Simulation summary

SiC (silicon carbide) (P6_3mc, No. 186), phosphorus on the carbon sublattice at the C core of a vacancy-type Frank partial, 4H, 1/4[0001] Burgers vector, ⟨11-20⟩ line, (0001) fault, lowest core configuration found, one defect per 12.3 Å of dislocation line
functional: HSE06 on r2SCAN geometries
remark: not checked against measurements
most stable charge state at the dislocation core with the Fermi level at mid-gap: 1 e
ground-state charge of the defect in bulk material away from the dislocation, EF at the middle of the band gap: 1 e

amorphous In-Zn oxide (In:Zn = 2:1), O atom (neighbours In at 2.14 Å (which has 5 O), In at 2.19 Å (5 O), In at 2.31 Å (4 O), In at 2.54 Å (6 O); 2.1 Å from the defect) at an O vacancy (charge 0; the missing O was bonded to 3 In; nearest metals In at 1.9 Å, In at 2.0 Å, In at 2.5 Å, Zn at 3.0 Å and Zn at 3.1 Å)
functional: r2SCAN
remark: not checked against measurements; a learned potential made the glass; with the core hole its sign may differ
O 1s XPS binding energy shift (initial-state approximation) referenced to the mean of all O sites in the defect-free film: 0.47 eV
initial-state O 1s core-level binding energy shift relative to the same atom in the defect-free structure: 0.47 eV

clean (111) facet of bixbyite-structured In2O3, reacted ClF3 (split into ClF2 (on In and O) and F (on In)), surface coverage 0.56 nm⁻²
functional: r2SCAN on r2SCAN+rVV10 geometries
remark: other products may be lower
adsorbate-induced vacuum level shift relative to the adsorbate-free surface: 0.19 eV

hexagonal gallium(III) nitride, vacancy–arsenic complex (V_N–As_N), total spin moment of 0 μB in the +1 charge state and 1 μB in the 0 charge state, with a metastable structure in the +1 charge state
functional: r2SCAN
remark: such energies were too low in their lab check
optical ionization energy (vertical) for electron detrapping from charge 0: 1.08 eV
vertical emission energy for radiative capture of a hole by the defect in charge state 0: 1.28 eV

Rh(acac)3(ad) + O(ad) → Rh(CH3C(O)CHC(CH2)O)(acac)2(ad) + OH(ad) at the rhodium (100) surface, acac: acetylacetonate
functional: r2SCAN+rVV10//rev-vdW-DF2
remark: the same calculation in rev-vdW-DF2 missed its lab check
barrier height from the separately adsorbed reactants: 0.94 eV

monoclinic hafnium dioxide (P2_1/c, No. 14), fluorine–niobium complex (F_i–Nb_Hf), charge -2, spin 1, about C1 symmetry, nucleus: Hf with 7 O at 2.07 to 2.23 Å, 3.47 Å from the atom with the most spin
functional: DD-PBE0 on HSE06 geometries
N↑ − N↓ in the atom's Voronoi cell: 0.006 electrons

interface-adjacent H interstitial in the Al2O3/In0.5Ga0.5As(110) heterostructure, 0.1 Å into the In0.5Ga0.5As from interface 2, the lower (110) face of In0.5Ga0.5As against Al2O3, bonded to 1 As at charge +1, bonded to 1 Ga at charge -1, Fermi level at the VBM of In0.5Ga0.5As, against H2 molecules
functional: r2SCAN
remark: one site in one model; its depth differs with its charge; not checked against measurements
ΔEf, charge state +1: 0.19 eV

transition state (TS) of Co(CH2CHCH2)(CO)2 + N2O → CoO(CH2CHCH2)(CO)2 + N2, a gas-phase oxygen transfer, singlet reaction channel
functional: ωB97X-V
remark: spin-contaminated
interatomic distance R(N-O) of the cleaving bond: 1.59 angstrom
Mayer bond order of the breaking N–O bond: 0.68
interatomic distance R(Co-O) of the incipient bond: 2.02 angstrom
Mayer bond order of the incipient Co···O bond: 0.60